Simulation summary

When an O atom (bonded to H and C, and to Hf of the surface; accepting an H bond from N, donating an H bond to O) of intact adsorbed iPrOH on aminated monoclinic HfO2(001) slab with 3.8 NH2 and 3.8 OH per nm², both in bridge sites (coverage 0.95 per nm²) is calculated with HSE06 ΔSCF on r2SCAN+rVV10 geometries (remark: not checked against measurements; the surface is metastable, as it has a lower form), the core-level O 1s binding-energy shift (relative to O bonded to H and C in gaseous iPrOH) is -0.77 eV.
When the band of the O-H stretch of OH bonded to Si (one mode per cell) at the reacting site after the step In-O-H* + HfCl4 → In-O-HfCl3* + HCl (earlier: InMe3 binds at O-H and loses Me as CH4, then H2O replaces the grafted group's Me with OH, releasing CH4 (twice)) on α-cristobalite SiO2(101) with 4.9 single silanols per nm² (1.6 nm² cell) is calculated with rev-vdW-DF2 (remark: such values missed their lab check in r2SCAN+rVV10; the product may have lower forms), the harmonic wavenumber is 3694 cm-1.